Formula & Case & Functional & Remark & Overall reaction energy, normalised to the number of atoms removed [eV] \\
\hline
α-AlF3(01-12) at its sixfold site & reaction Al* + 3 F* + 2 SiBr4(g) → Al vacancy + AlFBr2(g) + 2 SiFBr3(g) at a top Al atom (originally bonded to 6 F), 1.92 nm² cell & rev-vdW-DF2//r²SCAN+rVV10 & r2SCAN+rVV10 missed its lab check on which materials etch & 4.34 \\
GaF3(01-12) with one added GaF3 unit & reaction Ga* + 3 F* + 3 HBr(g) → GaBr3(g) + 3 HF(g) at the added Ga atom (originally bonded to 6 F), 2.01 nm² cell & r²SCAN+rVV10 & this method missed its lab check on which materials etch & 1.44 \\